Simulation summary

At the r²SCAN+rVV10 on rev-vdW-DF2 geometries level, an ordered monolayer of the carboxylic acid C3H6O2 (R-COOH → RCOO* + ½ H2, R = ethyl) on bare Cu(111) substrate (molecules packed at 5.21 per nm², 2 to a cell) (remark: not checked against measurements) shows a ΔE_rxn per molecule (vs uncoated surface + gas, negative if favourable) of -0.93 eV and a work function Φ of the uncoated substrate of 4.95 eV.
At the r²SCAN+rVV10 on rev-vdW-DF2 geometries level, an ordered monolayer of the sulfonic acid C8H18O3S (R-SO3H → RSO3* + H*, R = octyl, H* on a surface anion) on bare monoclinic HfO2(001) (2.53 molecules per nm², 2 per cell) (remark: not checked against measurements; includes a rearrangement of the surface) shows a ΔE_rxn per molecule (vs uncoated surface + gas, negative if favourable) of -3.91 eV.